Calculated properties

Q: What does r²SCAN give for an In atom (neighbours O at 2.06, 2.11, 2.19 and 2.28 Å; H at 1.80 Å; nearest metal Ga at 3.23 Å; 1.8 Å from the defect) at an O vacancy holding one H (charge 0; as H on metal; the missing O was bonded to 4 In; nearest metals In at 2.2 Å, In at 2.3 Å, In at 2.6 Å, In at 2.7 Å and Ga at 3.6 Å) in amorphous InGaZnO4 of low density (5.53 g/cm³) (remark: not checked against measurements; a learned potential made the glass; this method's Ga and In couplings were 30 to 70% too small in two measured radicals; the isotropic part lacks core polarization; this form is never the stable one in HSE06)?
A: The A_iso(¹¹⁵In) is 317 MHz, the ¹¹⁵In hyperfine coupling tensor principal component (smallest in magnitude) is 304 MHz, the A_mid(¹¹⁵In) (hyperfine principal value of intermediate magnitude) is 305 MHz and the principal ¹¹⁵In hyperfine coupling constant of greatest magnitude is 340 MHz.